[transition-state theory on optB88-vdW//r2SCAN+rVV10 (no better than guessing on published processes)] bare Mo(110) versus hydroxylated wurtzite ZnO(0001), with 5.6 bridging OH per nm², initial uptake of Mo(CO)6 with no inhibitor, precursor pressure of 10 Pa (remark: r2SCAN+rVV10 missed its lab check on sticking probabilities; first steps on ideal surfaces, not a film's selectivity; the limits are for a further step that takes 1 s or no time; this approach missed its lab check on selectivity; uptake on Mo(110) may be too high): lower bound on log10(r_uptake on Mo(110) / r_uptake on ZnO) at 150 °C = 2.5, lower bound on log10(r_uptake on Mo(110) / r_uptake on ZnO) at 250 °C = 3.0, lower bound on log10(r_uptake on Mo(110) / r_uptake on ZnO) at 350 °C = 3.3, upper limit of log10 of the uptake rate on Mo(110) over that on ZnO at 150 °C = 5.0, upper limit of log10 of the uptake rate on Mo(110) over that on ZnO at 250 °C = 7.6, upper limit of log10 of the uptake rate on Mo(110) over that on ZnO at 350 °C = 7.0